Computed values

Crystal & Case & Theory & Remark & log10 of the site-normalized net reaction rate in s⁻¹ at 150 °C, with competing channels neglected & log10 of the site-normalized net reaction rate in s⁻¹ at 250 °C, with competing channels neglected & log10 of the site-normalized net reaction rate in s⁻¹ at 350 °C, with competing channels neglected \\
\hline
OH-terminated amorphous SiO$_{2}$ (4.1 OH nm⁻²) & reaction [C2H2N3]* + HfCl4 → Cl* + [C2H2N3]HfCl3 at a full inhibitor layer of 1,2,4-triazole (bound by triazole + OH* → C2H2N3* + H2O; 3.4 per nm²), cell footprint 1.45 nm², gas pressure set to 10 Pa & transition-state theory on rev-vdW-DF2//r²SCAN+rVV10 & not checked against measurements; an unconfirmed saddle; one patch of a glass that a learned potential made; the slab has a lower form; with estimated vibrations & -8.4 & -5.2 & -4.5 \\
Ru (0001), bare & reaction [C4H9S]* + Ru(cymene)(chd) → [C4H9S]Ru(cymene)* + chd (Ru(cymene)(chd) = (1,3-cyclohexadiene)(p-cymene)ruthenium) at a full inhibitor layer of butanethiol (bound by BuSH → C4H9S* + ½ H2; 5.7 per nm²), less one molecule per cell,, cell footprint 1.57 nm², gas pressure set to 10 Pa & transition-state theory on r²SCAN+rVV10 & not checked against measurements; from a constrained structure, not a true saddle; its electronic state is in doubt; the final products' energy is unknown; with estimated vibrations & -50.1 & -41.1 & -34.9 \\